DFT results

Within ωB97M-V/SMD//B3LYP-D4 with 12 explicit outer waters and a learned potential's vibrations, the aqueous conversion of C10H16N2O8 (singlet, protonated at amine N ×2 and carboxyl O ×2) to C10H16N2O8 (singlet, closed by a hydrogen bond from an acidic OH to another of its oxygens, protonated at amine N ×2 and carboxyl O ×2) (ligand, in any protonation state: ethylenediaminetetraacetate) (remark: not checked against measurements; unsure by about 10 kJ/mol) is found to have a Gibbs energy change under standard-state conditions at 25 °C of 19.0 kJ mol⁻¹.

the aqueous conversion of [CoF3(H2O)3] (octahedral, singlet) to [CoF3(H2O)2] (trigonal bipyramidal, quintet) (balanced with H2O(l)) was studied in PBE0-D3(BJ)/SMD//B3LYP-D4 with no outer waters (remark: not checked against measurements), where its Gibbs energy change under standard-state conditions at 25 °C equals -44.5 kJ mol⁻¹.